Relaxed structures from a DFT study of cleavage through a sheet of Ru on Cu sites in the (100) plane of Cu (Fm-3m); 3.92 Ru per nm² or 1 per 4 primitive cells of the plane, neutral cell, cut between atomic planes 1.79 Å apart

They can include metastable forms, forms that only their symmetry keeps from distorting, and reference structures, such as a clean host or a free molecule. Many lattices were held, and may come from another functional. Learned potentials proposed many of the starting structures, and made any amorphous part.

A slab (31 Cu and 1 Ru atoms), relaxed in r2SCAN with the first 8 atoms held:
32
Lattice="5.0534 0 0 0 5.0534 0 0 0 25" pbc="T T F"
Cu 0 0 11.61
Cu 2.526 0 11.61
Cu 0 2.527 11.61
Cu 2.526 2.527 11.61
Cu 1.263 1.263 13.397
Cu 3.79 1.263 13.397
Cu 1.263 3.79 13.397
Cu 3.79 3.79 13.397
Cu 1.263 1.264 6.294
Cu 3.789 1.264 6.294
Cu 1.263 3.79 6.294
Cu 3.789 3.79 6.294
Cu 0 0 8.025
Cu 2.526 0 8.027
Cu 0 2.527 8.027
Cu 2.526 2.527 8.026
Cu 1.263 1.264 9.821
Cu 3.789 1.264 9.821
Cu 1.263 3.79 9.821
Cu 3.789 3.79 9.821
Cu 0 0 15.184
Cu 2.526 0 15.181
Cu 0 2.527 15.181
Cu 2.526 2.527 15.183
Cu 1.264 1.264 16.974
Cu 3.789 1.264 16.974
Cu 1.264 3.789 16.974
Cu 3.789 3.789 16.974
Cu 2.526 0 18.73
Cu 0 2.527 18.73
Ru 0 0 18.79
Cu 2.526 2.527 18.752

A slab (31 Cu and 1 Ru atoms, net moment 1.2 μB), relaxed in r2SCAN with the first 8 atoms held:
32
Lattice="5.0534 0 0 0 5.0534 0 0 0 25" pbc="T T F"
Cu 0 0 11.61
Cu 2.526 0 11.61
Cu 0 2.527 11.61
Cu 2.526 2.527 11.61
Cu 1.263 1.263 13.397
Cu 3.79 1.263 13.397
Cu 1.263 3.79 13.397
Cu 3.79 3.79 13.397
Cu 1.263 1.263 6.298
Cu 3.79 1.263 6.298
Cu 1.263 3.79 6.298
Cu 3.79 3.79 6.298
Cu 0 0 8.029
Cu 2.526 0 8.03
Cu 0 2.527 8.03
Cu 2.526 2.527 8.029
Cu 1.263 1.263 9.823
Cu 3.79 1.263 9.823
Cu 1.263 3.79 9.823
Cu 3.79 3.79 9.823
Cu 0 0 15.184
Cu 2.526 0 15.182
Cu 0 2.527 15.182
Cu 2.526 2.527 15.184
Cu 1.266 1.266 16.977
Cu 3.787 1.266 16.977
Cu 1.266 3.788 16.977
Cu 3.787 3.788 16.977
Cu 2.526 0 18.721
Cu 0 2.527 18.721
Ru 0 0 18.839
Cu 2.526 2.527 18.757

A periodic cell of the crystal with a sheet of the guest (Cu31Ru), relaxed in r2SCAN with its height free:
{"group": "P4/mmm", "cell": {"a": 5.053, "c": 14.416}, "sites": [["Cu", "1a", 0, 0, 0], ["Cu", "1c", 0.5, 0.5, 0], ["Cu", "1d", 0.5, 0.5, 0.5], ["Cu", "2e", 0, 0.5, 0.5], ["Cu", "2f", 0, 0.5, 0], ["Cu", "2g", 0, 0, 0.2488], ["Cu", "2h", 0.5, 0.5, 0.2478], ["Cu", "4i", 0, 0.5, 0.2485], ["Cu", "8r", 0.2498, 0.2498, 0.1242], ["Cu", "8r", 0.2518, 0.2518, 0.3728], ["Ru", "1b", 0, 0, 0.5]]}
